Calculated properties

formula, space group, system, functional, remark, workfunction [eV]
Ag5Cu4, Fmmm, "(010) surface, 4.0 Å film", optPBE-vdW, doubtful, 4.71